{"compound": "tetragonal Ca₂FeO₃Cl", "space_group": "#129", "system": "two-dimensional structure, 1 layer", "method": "r²SCAN+rVV10", "near-Fermi-level density of states (DOS, window half-width ≈ 0.2 eV) [states/eV per atom]": 0.115, "spin polarization near the Fermi level [%]": -43.60, "largest single-site spin moment (m_max) [μB]": 3.889}